First-principles data

1. HoBiS3 (R3c, #161): Boltzmann equation in the hybrid HSE06 relative weight of the Wigner coherence term in κ_lat at 300 K (BTE with the HSE06 hybrid functional) 16.37 %, highest-to-lowest directional ratio of lattice thermal conductivity κl at 300 K obtained by solving the BTE with HSE06 1.13, lowest directional lattice thermal conductivity at 300 K from the Boltzmann transport equation with HSE06 1.48 W/(m·K), average phonon broadening relative to mode frequency at 300 K from the BTE with the HSE06 hybrid functional 5.06 %, average lattice thermal conductivity at 300 K (HSE06) 1.54 W/(m·K)